DFT results

transition-state theory on r2SCAN+rVV10 predicts that Ge2H6 adsorbed on Si₀.₅Ge₀.₅(100)-(2×1) with the dangling bond of each dimer atom saturated by one H (1.22 nm² slab cell, gas phase at 10 Pa) (remark: not checked against measurements; one random arrangement of the alloy) has a log10 of the equilibrium fractional coverage by the intact molecule, ignoring reactions (250 °C) of -9.0.
HSE06 on r2SCAN+rVV10 geometries gives a free-standing Hf₀.₅Zr₀.₅O₂ slab (parent phase: polar orthorhombic Pca21, orientation: (011), cation layers: 8) (c as the polar axis, Hf layers alternating with Zr layers, 37 Å² surface cell with 1 H⁺ bound to the negative side and 1 NH₂⁻ to the positive side) (remark: not checked against measurements) a surface energy (mean of both faces, relative to the crystal and free NH3 at 0 K) of 1.21 J/m², an energy relative to the bulk monoclinic (P21/c) phase and free NH3 at 0 K of 421.2 meV per cation and an energy of the crystal that it was cut from relative to the bulk monoclinic (P21/c) phase of 66.5 meV per cation.
PBE0-D3(BJ) predicts that gaseous MoO2(Me-amd)2 (Me-amd: N,N'-dimethylacetamidinato) has a Mo-O distance (centre to ligand) of 1.687 Å, a shortest Mo-N distance (centre to ligand) of 2.066 Å, a longest Mo-N distance (centre to ligand) of 2.310 Å, an intrinsic atomic orbital charge on the central Mo of 1.70 e and a Bader charge on the central Mo of 2.65 e.
PBE0-D3(BJ)//ωB97X-D3(BJ) gives the gas-phase dissociative ionization e⁻ + Hf(NMe2)2(OEt) → Hf(NMe2)(OEt)⁺ + NMe2 + 2 e⁻ (remark: not checked against measurements) a thermochemical threshold energy at 0 K of 9.44 eV.